Calculated properties

## amorphous In-Ga-Zn oxide (In:Ga:Zn = 5:1:6), O atom (bonded to 2 In and 2 Zn; 3.18 Å from the defect) at an O vacancy holding one H (charge +1; as H on metal; the missing O was bonded to 1 In, 1 Ga and 2 Zn; nearest metals Zn at 1.9 Å, In at 2.0 Å, Ga at 2.9 Å, Zn at 3.5 Å and Zn at 3.6 Å)
r²SCAN results
remark: not checked against measurements; a learned potential made the glass; includes a lasting rearrangement of the glass; without the cell's charged background, about 0.2 eV higher per unit of positive charge; with the core hole its sign may differ
O 1s BE shift (initial state only) vs. mean O BE of the defect-free film: -0.04 eV
O 1s binding energy shift in the initial-state approximation, relative to the same atom without the defect: 0.01 eV

## chlorine incorporated at one Si lattice site 0.5 Å beneath the Si-terminated (112) surface of WSi2 (tetragonal), Cl moves off-site on relaxation
r2SCAN+rVV10 on rescaled rev-vdW-DF2 geometries results
remark: the same calculation in rev-vdW-DF2 missed its lab check on pure metals; a whole plane shifted sideways, so it may depend on the slab's size; metastable, as the impurity lies lower away from the site
substitution energy of Cl for Si (Cl referenced to gas-phase HCl minus ½ H2, Si to solid Si): -0.43 eV
E_segr from a like site at 4.4 Å depth to this site (negative if exothermic): -4.71 eV

## isolated F⁰–Al⁰ atom pair, lowest-lying electronic state obtained
scalar-relativistic r2SCAN results
HOMO eigenvalue at an interatomic distance of 0.35 Å: -6.23 eV
HOMO eigenvalue at an interatomic distance of 0.4 Å: -5.66 eV
HOMO eigenvalue at an interatomic distance of 0.45 Å: -5.23 eV
HOMO eigenvalue at an interatomic distance of 0.5 Å: -4.87 eV
HOMO eigenvalue at an interatomic distance of 0.6 Å: -4.32 eV
HOMO eigenvalue at an interatomic distance of 0.7 Å: -3.85 eV

## Pca2₁ ZrO2 with 6.25% In on cation sites, compensated by vacancies on 1.56% of O sites, unstressed, a single quasi-random Zr30In2O63 supercell, uniform P reversal in which polar and spacer layers trade places
PBEsol results
remark: the same calculation in r2SCAN+rVV10 missed its lab check; real films switch at far lower fields
intrinsic E_c from the steepest slope of the path (forward): 8.1 MV/cm
intrinsic coercive field for backward switching, from the steepest slope of the energy path: 7.7 MV/cm

## an O vacancy with added 2 H near the interface of amorphous Al2O3 on amorphous InGa3Zn2O8, 1.2 Å into the amorphous Al2O3 from interface 1
r²SCAN results
remark: one site in one model; includes a wider rearrangement of the stack; not checked against measurements
passivation energy gain relative to 2 free H atoms (positive = bound), for charge +1 both with and without the added atoms: 4.23 eV
passivation energy gain relative to 2 free H atoms (positive = bound), for charge 0 both with and without the added atoms: 4.25 eV

## ZrCp(NMe2)3 adsorbed on amorphous SiO2 with 4.1 Si-CH3 per nm², adsorbed without dissociation, 0.69/nm²
r2SCAN+rVV10 results
remark: one small patch, and a learned potential made the glass
surface deformation energy: 0.01 eV
E(adsorbate in adsorbed geometry) − E(relaxed free adsorbate): 0.05 eV
adsorbate-surface interaction energy relative to the deformed fragments: -0.83 eV
nonlocal vdW term of the adsorption energy: -0.58 eV

## bulk solid W(C5H5)(CO)3H, molecular solid crystallizing in P21/c, primitive cell containing 4 formula units
r2SCAN-D4//rev-vdW-DF2 results
remark: the same calculation in rev-vdW-DF2 missed its lab check on differences between like compounds; melting and decomposition are ignored; this method overstates metal-organics' vapor pressures, on average over tenfold
log10(p_vap/Pa) at 25 °C: 1.2
log10(p_vap/Pa) at 75 °C: 3.2
log10(p_vap/Pa) at 125 °C: 4.7
equilibrium sublimation temperature at p = 1 Torr: 319 K

## zinc-blende GaAs (space group F-43m), interstitial Cr
HSE06 results
remark: a lower state may be missing; a further charge may be stable; this method missed its lab check
most positive stable charge state: 1 e
lowest stable defect charge state: 0.00 e